Calculated properties

r²SCAN run on rutile magnesium fluoride, sulfur replacing fluorine (S_F) finished: on-site magnetic moment of S in the +4 charge state, integrated over the PAW sphere = 0.48 μB, on-site magnetic moment of S in the +2 charge state, integrated over the PAW sphere = 0.49 μB, on-site magnetic moment of S in the 0 charge state, integrated over the PAW sphere = 0.55 μB